DFT results

| crystal | space group | system | method | density of states within about 0.4 eV of the Fermi level [states/eV per atom] |
|---|---|---|---|---|
| ZrCrV4C2 | Amm2 | (1,1) superlattice | TM | 0.725 |